First-principles data

Compound	Case	Functional	Remark	Quadrupole coupling C_Q of ¹⁷O [MHz]
low-density amorphous structure of InGaZnO4 at 5.24 grams per cubic centimetre	O atom (bonded to 1 In, 1 Ga and 1 Zn; 3.01 Å from the defect) at interstitial H (charge -1; as H on metal; nearest metals In at 1.8 Å, In at 2.8 Å, Ga at 3.0 Å, Zn at 3.2 Å and In at 3.3 Å)	LAK on r2SCAN geometries	such values missed their lab check; a learned potential made the glass; usually not the lowest form at this charge; includes a lasting rearrangement of the glass	3.85